Computed values

| Formula | System | Method | Remark | Harmonic vibrational wavenumber ν̃ [cm⁻¹] |
|---|---|---|---|---|
| α-cristobalite SiO2(101) slab bearing 4.9 single silanols (≡Si-OH) per square nanometer of surface | band of the symmetric Si-Cl stretch of Cl bonded to Si (one mode per cell) at the reacting site after the step O-SiMe3* + Si2Cl6 → O-Si(SiCl3)Cl2* + SiMe3Cl (earlier: SiMe3(NMe2) binds at O-H and loses NMe2 as HNMe2; SiCl3 = trichlorosilyl), 1.6 nm² surface cell | rev-vdW-DF2 | such values missed their lab check in r2SCAN+rVV10; the product may have lower forms; less sure, as it couples to atoms that were held | 454 |